Simulation summary

Compound & Symmetry & Case & Theory & Remark & Result \\
\hline
α-quartz SiO2 & P3221 & P on Si's site next to interstitial O, charge 0, spin 1/2, about C2 symmetry, nucleus: Si with 4 O at 1.60 to 1.64 Å, 4.04 Å from the atom with the most spin, mean of 2 alike & DD-PBE0 on HSE06 geometries & the isotropic part lacks core polarization & isotropic hyperfine constant a(²⁹Si) 0.27 MHz; silicon-29 dipolar hyperfine coupling constant (A∥ − A$_{iso}$)/2 -0.23 MHz \\
diamond cubic Si & Fd-3m & interstitial H, charge -1, C3v symmetry, local vibrational mode: the 2nd highest of 2, a bend or wag of H across its bond to Si, 2-fold degenerate & r²SCAN & may depend on the cell's size and k-points & harmonic vibrational frequency 752 1/cm; harmonic LVM frequency ω after D-for-H substitution at the defect 546 1/cm \\